First-principles data

Silicon replacing aluminum (site 2 of 5) in Al5B2P2As5 (No. 160) (1 in 15) was studied in DFT-r2SCAN, where its substitution energy E_sub equals 1.78 eV.